First-principles data

crystal, space group, method, remark, mixing enthalpy with respect to Immm YAu₂Zn₅ and Immm YPd₂Zn₅ [meV atom⁻¹]
Zn₁₀AuPd₃Y₂, "Cm, No. 8", GGA-PBEsol, doubtful: the cell and its end members may not have kept one structure, -0.394